DFT results

PdCuSn [I4mm] | r²SCAN | states at the Fermi level per eV per atom of its element (Pd 4d) 0.15 | states at the Fermi level per eV per atom of its element (Cu 3d) 0.094 | states at the Fermi level per eV per atom of its element (Sn 5s) 0.087 | states at the Fermi level per eV per atom of its element (Sn 5p) 0.37
Ca₂LaPtO₆ [P2₁/c] | r²SCAN | quadrupole coupling size (La) 48.8 MHz | highest NQR line (La) 9.49 MHz
Zr₂Co₃Pt₃ [Pmmm] | r²SCAN | volume 14.7 Å³/atom
Hg₂O(NO₃) [P2₁/c] | r²SCAN+rVV10 shifted to the HSE06 gap | theoretical onset above band gap 0.42 eV | onset of direct absorption at 10 per μm 3.26 eV | direct absorption at 589 nm 0.00 per μm | efficiency of an ideal solar cell 0.5 μm thick by direct absorption 4.2 %
YAg7Al5 [Imm2] | r²SCAN | bulk modulus 101 GPa
Ni₂PtZn [I4̄m2] | r²SCAN | mean interband ε2 from 800 to 2500 nm 39
KAg₂SbS₄ [I4̄2m] | r²SCAN+rVV10 shifted to the HSE06 gap | theoretical onset above band gap 1.20 eV | onset of direct absorption at 10 per μm 2.61 eV | direct absorption at 589 nm 0.00 per μm | efficiency of an ideal solar cell 0.5 μm thick by direct absorption 5.7 %
CsCuMnCl5 [C2/c] | r²SCAN+U+rVV10 | nearest neighbours (Cu–Cl) 2.27 Å | nearest neighbours (Mn–Cl) 2.42 Å | nearest neighbours (Cs–Cl) 3.33 Å